Simulation summary

formula & space group & system & theory & remark & result \\
\hline
zinc-blende GaAs & F-43m & S on As's site next to Sn on Ga's site, in its lowest form at each charge & HSE06 & - & relaxation volume (charge 0) 11.0 Å³; slope of the formation energy with tensile biaxial strain in the (001) plane (charge 0) -57 meV/%; slope of the formation energy with tensile strain under uniaxial stress along [110] (charge 0, minimum over orientations) -68 meV/%; slope of the formation energy with tensile strain under uniaxial stress along [110] (charge 0, maximum over orientations) 12 meV/% \\
reaction Cu(iPr-amd)* → Cu(CH3CH(CH2)NC(CH3)NCH(CH3)CH3)* + H* on Al-terminated θ-CuAl2(001) precovered with 5.5 C2H5 per nm² & - & 1.83 nm² cell, iPr-amd: N,N'-diisopropylacetamidinate & harmonic transition-state theory on r2SCAN+rVV10//rev-vdW-DF2 & the same calculation in rev-vdW-DF2 missed its lab check on clean surfaces' barriers; the surface itself rearranges; the layer rearranges into a higher form than its reference, and a lower one may exist; may be too fast, as any rise to the separated fragments isn't counted & log10 of the reaction probability per collision from the gas (300 °C, if the layer doesn't block it) -0.5 \\
perovskite CaTiO3 with 1 In for Ti and 1 F for O in 8 formula units & - & lowest arrangement found, stress-free, space group P1, pseudocubic axes a ≤ b ≤ c, single domain at 0 K and fixed strain & LDA & the same calculation in r2SCAN+rVV10 missed its lab check; functionals disagree on how polar it is; the cell is polar, so this may be a frozen ferroelectric's response; r2SCAN+rVV10 overestimates undoped CaTiO3's permittivity & mean static permittivity 138; static permittivity along a 99.0; static permittivity along b 215; static permittivity along c 99.8 \\
Ni2Si & Pnma & La solute, rich limits from the elemental reference phases or the onset of spontaneous vacancy formation, neglecting secondary compound phases & RPBE on r2SCAN geometries & the same calculation in r2SCAN missed its lab check; this route is in doubt & equilibrium activation energy of diffusion by Ni vacancies, from its most stable site (Ni-rich) 3.90 eV; equilibrium activation energy of diffusion by Ni vacancies, from its most stable site (Si-rich) 0.99 eV \\
aqueous cleavage of the Si-O bond of Si(OH)2-O in the ring Si(OH)2O(SiH2O)4 (a cluster model of SiO2) by two HF & - & microsolvated by 3 additional H2O, c(preassociated etchant) = 1 mol/L, associative path & PBE0-D3(BJ)/SMD//B3LYP-D4 & this method missed its lab check & Gibbs energy barrier at 25 °C (largest rise from the reactants or any minimum reached first) 54.0 kJ/mol; log10 of the Eyring rate per bond in s⁻¹ (25 °C, 1 mol/L of preassociated etchant) 3.3 \\
bare rutile SnO2(110) & - & ordered monolayer of the thiol C10H5F17S (R-SH → RS* + H*, R = 1H,1H,2H,2H-perfluorodecyl, H* on a surface anion) & optB88-vdW on rev-vdW-DF2 geometries & this kind of calculation missed its lab check; sensitive to the slab's thickness & packing density with the lowest energy per molecule (out of 1.86, 2.33 and 3.11) 1.86 molecules/nm² \\
a (001) superlattice of perovskite BaTiO3 and BaSnO3 & - & 2 and 2 cation planes in turn, stress-free, space group Amm2 & DD-PBE0 on r2SCAN+rVV10 geometries & not checked against measurements & calculated band gap 3.6 eV \\
m-HfO2 & - & sulfur–strontium complex (S_{O}–Sr_{Hf}), charge -1, spin 1/2, on the O site with 3 Hf at a mean 2.08 Å, about C1 symmetry, nucleus: O with 3 Hf at 2.07 to 2.20 Å and 1 Sr at 2.42 Å, 3.02 Å from the atom with the most spin & HSE06 & this charge is never the stable one & isotropic ¹⁷O hyperfine coupling a -8.83 MHz; axial ¹⁷O hyperfine coupling b (A∥ = a + 2b) -4.03 MHz; quadrupole coupling eQVzz/h of ¹⁷O 0.95 MHz; field-gradient asymmetry η 0.15; net spin on the atom (in its Voronoi cell) 0.028 electrons; net s spin on the atom (in its PAW sphere) 0.001 electrons \\
amorphous In-Ga-Zn oxide (In:Ga:Zn = 3:1:1) & - & O atom (bonded to 1 In and 2 Ga; 3.37 Å from the defect) at interstitial H (charge +1; as a hydroxyl; nearest metals In at 2.5 Å, Ga at 2.6 Å, Zn at 2.6 Å, In at 2.6 Å and In at 2.7 Å) & LAK on r2SCAN geometries & such values missed their lab check; a learned potential made the glass & quadrupole coupling C_Q of ¹⁷O 4.58 MHz \\
non-crystalline In–Ga–Zn oxide with [In]:[Ga]:[Zn] = 1:2:1 & - & In atom (bonded to 6 O; to 5 O without the defect; 2.96 Å from the defect) at interstitial H (charge -1; as H on metal; nearest metals Ga at 1.6 Å, Ga at 1.8 Å, Ga at 2.8 Å, In at 3.0 Å and Ga at 3.2 Å) & r2SCAN & such values missed their lab check, which had only other elements; a learned potential made the glass; usually not the lowest form at this charge; the sign means little, as η is near 1 & quadrupole coupling C_Q of ¹¹⁵In -240 MHz; field-gradient asymmetry η 0.92 \\
first transition state in the aqueous cleavage of the Ti-N bond of TiF3-NHTi(OH)3 (a cluster model of the oxidised surface of a nitride of Ti) by HO2⁻ (keeping its O-O bond) & - & 3 further explicit waters, etchant at 1 mol/L, a path on which the metal first binds the new group; at this point: Ti-O forms & ωB97M-V/SMD//B3LYP-D4 & - & Ti-N Wiberg bond order (bond to the leaving group) 0.51; intrinsic atomic orbital charge on the central Ti 1.62 e; intrinsic atomic orbital charge on the leaving N -0.95 e; Ti-O Wiberg bond order (forming bond) 0.05 \\
Si3H8* dissociation to SiH3SiH2* and SiH3* on the Si-terminated Mo3Si(110) surface at a precoverage of 14.8 F nm⁻² & - & in-plane cell area 1.35 nm² & rev-vdW-DF2 & the layer has a lower arrangement that the search missed; the surface itself rearranges; counts from the reactant's rearranged layer; the top may be too high, as its layer is in a higher form than the reactant's; may include a further rebuilding of the surface; the barrier may be too low, as DFT didn't follow the whole path; an earlier saddle may be higher & Si-Si distance in the transition state (breaking bond) 3.36 Å; magnitude of the transition state's imaginary frequency (rigid slab) 125 cm-1; net Bader charge on the adsorbate in the transition state 0.29 e; zero-point correction to the forward barrier 0.03 eV \\
(2×1)-reconstructed Si(100) surface with each dimer capped by one OH and one H and all OH on the same side of the row & - & band of the bend of OH bonded to Si (one mode per cell) at the reacting site after the step O-H* + Hf(NEtMe)4 → O-Hf(NEtMe)3* + HNEtMe, in-plane cell area of 1.2 nm² & rev-vdW-DF2 & the product may have lower forms & harmonic wavenumber 1059 cm-1 \\
LiTaO3 & R3c & cleavage on the (10-11) plane, LiNbO3-type structure, a corrugated cut whose sides interlock by 0.60 Å, with O outermost on both sides & r2SCAN & not checked against measurements; may depend on the slab's thickness; this cut was chosen for its relaxed work, and a flat one may break fewer bonds & rigid work of separation (both faces together, unrelaxed) 6.02 J/m²; rigid work of separation per broken bond 1.17 eV \\
C_O with added H near the a-Al2O3/a-In3GaZn2O8 interface & - & distance from interface 1 into the amorphous In3GaZn2O8: 5.3 Å & HSE06 & one site in one model; includes a wider rearrangement of the stack; its depth differs with its charge; not checked against measurements & binding energy (positive if bound) relative to a free H atom (charge +4 before and after) -0.91 eV \\
Mo-Mo contact between bcc (001) faces with interfacial O at 45.3 at/nm² & - & from bottom to top, no twist between close-packed directions & LDA + Landauer transport & the same calculation in r2SCAN missed its lab check on sharp joins of pure metals; an idealized interface; its magnetic state is unsure; a lower structure may exist & specific resistance of one spin channel alone (spin up) 25.6 fΩ m²; specific resistance of one spin channel alone (spin down) 14.0 fΩ m² \\